At the r2SCAN + spin-orbit coupling level, YAgW2O8 (yttrium silver tungsten oxide) in #12 shows a r2SCAN band gap with spin-orbit coupling of 3.23 eV.